DFT-r2SCAN run on Au6ZnAl (P-6m2, No. 187) finished: real dielectric function ε_1(633 nm) = -15, ε″(633 nm) = 6.1
r2SCAN+rVV10 run on K3PrY2Te6 (C2/m, No. 12) finished: VB1–VB2 splitting = 0.00 eV
DFT-r2SCAN run on RhSi3As2 (P1, No. 1) finished: shear modulus = 75.4 GPa, E = 185 GPa, lateral contraction ratio ν = 0.23, ρ_calc = 5.18 g/cm³, bulk modulus = 112 GPa, universal anisotropy = 0.80
r2SCAN+rVV10 run on (H3O)Ag(HSO4)2 (P21/c, No. 14) finished: hole effective mass along c = 8.0 m_e, hole effective mass along b = 26 m_e
DFT-r2SCAN run on Y2ScSn2 (P4/mbm) finished: magnetic moment at the Y site = 0.03 μB, magnetic moment at the Sc site = 0.11 μB
DFT-r2SCAN run on LaTi2Rh2 (I4/mmm, No. 139) finished: enthalpy of formation = -0.7 eV per atom
r2SCAN+rVV10 run on C24H14 (P21/c, No. 14) finished: mean atoms-in-molecules (AIM) basin volume for C = 10.6 Å³, mean atoms-in-molecules (AIM) basin volume for H = 6.4 Å³
DFT-r2SCAN run on YPt2Zn4 (P42/mnm, No. 136) finished: CIELAB lightness = 81, a* value = 3, b* value = 12, colour coordinate C* (CIELAB) = 12